Computed values

Formula  Functional  F-H distance in the transition state (breaking bond) [Å]  Magnitude of the transition state's imaginary frequency (rigid slab) [cm-1]  Net Bader charge on the adsorbate in the transition state [e]  Zero-point correction to the forward barrier [eV]
dissociation of adsorbed HF into adsorbed F and H on Al-terminated Ni2Al3(10-11)  rev-vdW-DF2  1.08  213  -0.45  -0.08